Calculated properties

DD-PBE0 on HSE06 geometries run on monoclinic HfO2, magnesium-for-hafnium substitution neighboring a niobium-for-hafnium substitution, charge -2, spin 1/2, about C1 symmetry, nucleus: Hf with 7 O at 1.99 to 2.28 Å, 3.38 Å from the atom with the most spin (remark: hardly checked against measurements for such a metal; the isotropic part lacks core polarization) finished: isotropic hyperfine coupling constant of ¹⁷⁷Hf = 28.6 MHz, dipolar ¹⁷⁷Hf hyperfine coupling constant T (A∥ = a_iso + 2T) = 0.64 MHz